Calculated properties

Mg2ZnS2Te (space group Cmc21) was studied in r2SCAN, where its volume equals 24.6 Å3/atom. Pd8Ag (space group I4/mmm) was studied in r2SCAN, where its DOS within ~0.2 eV of E_F equals 1.343 states/eV per atom.